## cubic intermetallic HfPdCuGa(110) surface (space group F-43m, No. 216), 6.6 Å thin film
r2SCAN+SOC results
electronic density of states near the Fermi level (within about 0.2 eV): 0.528 states/eV per atom

## AgCuNiSn (space group P21/m)
MACE-MPA-0 (machine-learned potential) results
frequency of the lowest Γ-point optical mode (negative values denote imaginary frequencies): 50.77 cm-1

## intermetallic CaLa, film, in (110) orientation,, ~10 Å thick ({100} of the parent cubic lattice), outermost Ca replaced by Ba
optB88-vdW results
electronic density of states near the Fermi level (within about 0.2 eV): 1.549 states/eV per atom

## monoclinic yttrium copper silicide (Y3Cu4Si2) (space group C2/m, No. 12)
r2SCAN+SOC results
heat of formation: -0.56 eV/atom

## tetragonal radium strontium fluoride (RaSr2F6) (space group I4/mmm, No. 139), neutral interstitial H atom, supercell of 36 atoms
PBEsol results
total magnetization of the cell: 1 μB
highest spin magnetic moment among all atomic sites: 0.807 μB

## orthorhombic strontium indium aluminum silicide (Sr3InAlSi2) (space group Imm2, No. 44), (010) slab, 11.9 Å thin film
r2SCAN+SOC results
calculated Eg: 0.00 eV

## monoclinic intermetallic TiPt2Zn2(001) surface (space group C2/m, No. 12), 8.8 Å thin film
HSE06 results
remark: doubtful: it includes the strain energy of another functional's geometry
surface energy: 1.37 J/m^2

## LaSb2 (space group P21/c), (010) surface, 3.6 Å film
r2SCAN results
remark: doubtful: it includes the strain energy of another functional's geometry
surface energy: 0.67 J/m^2

## cubic palladium thallium chloride (PdTl2Cl6) (space group Fm-3m, No. 225), (111) slab, 11.2 Å thin film
HSE06 results
calculated Eg: 2.47 eV

## orthorhombic Sr2TaNO3 (space group Cmcm, No. 63)
HSE06 results
lattice parameter a: 12.49 angstrom
lattice constant b: 5.779 angstrom
cell length c: 5.719 angstrom
volumetric mass density: 6.730 g/cm³
mean distance to the closest neighbouring atom: 2.139 angstrom
mean separation ⟨d⟩ between tantalum and its 6 closest neighbors: 2.027 angstrom

## Ba2ZrSnO6 (space group Fm-3m), neutral Zr-on-Sn antisite, 40-atom cell, from the pure elements
SCAN results
remark: doubtful: it includes the strain energy of another functional's geometry
ΔEf: -5.51 eV

## vacancy-ordered double perovskite Rb2ZrCl6 (space group Fm-3m, No. 225)
r2SCAN+rVV10 results
calculated Eg: 3.94 eV

## cubic chromium copper telluride (Cr4CuTe8) (space group F-43m, No. 216)
AM05 results
electronic density of states near the Fermi level (within about 0.4 eV): 0.473 states/eV per atom
spin polarisation of the electronic states near the Fermi level: 39.28 %
highest spin magnetic moment among all atomic sites: 2.941 μB

## CdZn5SSe5 (space group P3m1), Ga substituting for Zn (site 1 of 5), 1 in 15
r2SCAN+rVV10 results
substitutional energy: 1.56 eV

## pyrite-type RuO2, substitutional Sb on the Ru site, 1 out of 8
r2SCAN results
lattice parameter a: 4.872 angstrom
mean dopant-site bond length (CN = 6): 2.011 angstrom
relative variation of the volume per atom: 2.130 %

## rubidium vanadium bromide (RbVBr3), film, in (10-10) orientation,, thickness ≈ 13 Å, Na substituted for the outermost Rb
PBEsol results
highest spin magnetic moment among all atomic sites: 2.592 μB